DFT results

formula; space group; system; theory; remark; result
CsMo3Te3; -; (10-10) film, about 9 Å thick, with K for the outermost Cs; PBEsol; -; calculated E_gap 0.00 eV
Hf1 Te6 Ti1 Zr1; Cm, monoclinic; -; r2SCAN+D3(BJ); -; volume per atom 29.5 Å3/atom
Ca1 In1 Mg1 (100) surface; P4/nmm, tetragonal; 13.4 Å thick; HSE06; doubtful; near-Fermi-level density of states (DOS, window half-width ≈ 0.2 eV) 0.406 states/eV per atom
Ge1 Ni2 O4; Fd-3m, cubic; Zn substitutional on Ge, 1/4 substitution; r2SCAN; -; "a-axis length 8.219 Å; average distance from the dopant site to its 4 nearest neighbors 1.962 Å; atomic volume change ΔΩ/Ω_0 -0.114 %"